First-principles data

crystal	system	method	remark	result
(2×1) phase of H-covered Si(001)	band of the wag of BH2 bonded to two Si (mixed with the antisymmetric Si-B stretch of BH2 bonded to two Si; bend of SiH bonded to B and two Si; one mode per cell) at the reacting site after the step BH3(g) + H* → BH2* + H2(g) (at a surface Si atom), cell area 2.4 nm²	r²SCAN+rVV10	the product may have lower forms	harmonic frequency 771 1/cm; harmonic frequency with H replaced by D 676 1/cm
dried amorphous SiO2, with strained, exposed Si and 1.4 free OH per nm²	band of the O-H stretch of OH bonded to Si (2 modes per cell), 1.5 nm² cell	rev-vdW-DF2	such values missed their lab check in r2SCAN+rVV10; one small patch, and a learned potential made the glass	intensity-weighted centroid of the harmonic frequencies 3716 1/cm